Calculations on cubic TaTc3V4 (Im-3m) (spin-orbit: if heavy) with Ziman's formula (on r²SCAN's electron-phonon coupling, with PBEsol's spin-orbit correction) yield a relative increase in electron-phonon resistivity with temperature at 300 K in r²SCAN (spin-orbit correction included, if any) of 0.393 % per K.